Formula, Space group, Case, Functional, Remark, Result, observed
hexagonal boron nitride, -, at 3 GPa, PBE, doubtful, hole mass (harmonic mean over directions) 0.887 m_e, -
W2MoO9, Cmmm, -, LAK, -, hole mass (harmonic mean over directions) 1.852 m_e, -
tetragonal ordered Zr0.5Hf0.5O2, No. 119, "+3% equibiaxial strain in (001), other strain components zero", PBEsol, doubtful, hole mass (harmonic mean over directions) 2.148 m_e, -
cubic BiCaLi, No. 216, -, revPBE, -, hole mass (harmonic mean over directions) 1.101 m_e, -
GaAl3O6, Cm, +1.6% uniaxial strain along [001], PW91, -, "hole mass (harmonic mean over directions) 3.382 m_e; energy relative to the unstrained cell 2.024 meV/atom; uniaxial stress, positive in tension 3.986 GPa", -
orthorhombic tin dioxide, No. 60, in the unit cell of TiO2, PBE, doubtful, hole mass (harmonic mean over directions) 1.551 m_e, -
TiO2, Pnma, -, PBE, -, hole mass (harmonic mean over directions) 2.780 m_e, "TiO2 (anatase, I41/amd): hole mass 0.8 m_e (298 K)"
high quartz (silica), -, -2.4% equibiaxial strain in (0001), PBE, doubtful, hole mass (harmonic mean over directions) 2.211 m_e, -
HfSn2S3Se3, P3m1, -, LAK, -, hole mass (harmonic mean over directions) 0.319 m_e, -
rhombohedral AuLiO6Ta2, No. 146, -, WC, -, hole mass (harmonic mean over directions) 1.370 m_e, -
K2BrI, P4/mmm, -, BLYP, -, hole mass (harmonic mean over directions) 1.291 m_e; shear modulus (Hill average) 6.32 GPa; Young's modulus (Hill average) 16.09 GPa; elastic constant C11 19.81 GPa; elastic constant C12 10.46 GPa, -
monoclinic Bi4IO4P, No. 12, -, PBE+D3, doubtful: the gap is so narrow that the bands may be inverted, hole mass (harmonic mean over directions) 0.367 m_e, -
rhombohedral InO3Sc, No. 155, -, SCAN, doubtful, hole mass (harmonic mean over directions) 1.447 m_e, -
monoclinic ordered Ge0.75Si0.25O2, No. 10, +1% equibiaxial strain in (100), revTPSS, -, "hole mass (harmonic mean over directions) 1.354 m_e; energy relative to the unstrained cell 2.309 meV/atom; mean in-plane stress, positive in tension 4.199 GPa", -
orthorhombic ordered Sn0.5Ge0.5O, No. 26, -, LDA, -, hole mass (harmonic mean over directions) 0.570 m_e, -
rhombohedral BrClK2O6, No. 160, "uniaxial ε_[1-100] = +3.6%, ε_⊥ = 0", LDA, -, hole mass (harmonic mean over directions) 2.716 m_e, -
YScGa2O6, P21/c, "-3% biaxial strain in the (001) plane, other dimensions held", LDA, -, hole mass (harmonic mean over directions) 1.116 m_e, -
reidite (zirconium silicate), No. 88, "+2% equibiaxial strain in (100), other strain components zero", PBEsol, -, "hole mass (harmonic mean over directions) 1.466 m_e; energy relative to the unstrained cell 11.75 meV/atom; mean in-plane stress, positive in tension 9.665 GPa", -
tetragonal GaN4Sc2Y, No. 139, -, PBEsol, -, hole mass (harmonic mean over directions) 0.405 m_e, -
alpha-sodium aluminate, -, +0.5% uniaxial deformation along [1-100], PBE+D3, doubtful, hole mass (harmonic mean over directions) 1.052 m_e, -
triclinic Ba4Hf3S12Zr, No. 2, -1% uniaxial deformation along [001], r2SCAN, doubtful, hole mass (harmonic mean over directions) 0.432 m_e, -
cubic Li8OS3, No. 221, -, PBEsol+D3(BJ), doubtful, hole mass (harmonic mean over directions) 0.749 m_e, -
monoclinic GePS3, No. 7, -, r2SCAN+rVV10, -, hole mass (harmonic mean over directions) 1.373 m_e, -
Mo2S3Te, Imm2, at 6 GPa, vdW-DF-cx, doubtful: the gap is so narrow that the bands may be inverted, hole mass (harmonic mean over directions) 2.405 m_e, -